| compound | space group | theory | result |
|---|---|---|---|
| B20 CoSi | P213 | GFN1-xTB (tight binding) | average volume per atom 11 A^3/atom |
| yttrium(III) phosphide (YP) | Fm3̄m, #225 | GGA-PBEsol | Poisson's ratio (Voigt–Reuss–Hill average) 0.225; vL (polycrystal) 6.203 km/s; transverse sound velocity vt of the polycrystalline aggregate 3.695 km/s; Debye temperature ΘD from the average sound velocity 434.6 K |
| TiGeO₄ | F4̄3m, #216 | rigid-ion Morse (force field) | lowest zone-center optical phonon frequency (negative if imaginary) 90.14 cm⁻¹ |
| Pt2NiCd | C2/m | PET-OMat-S (machine-learned potential) | ΔHf -0.1 eV per atom |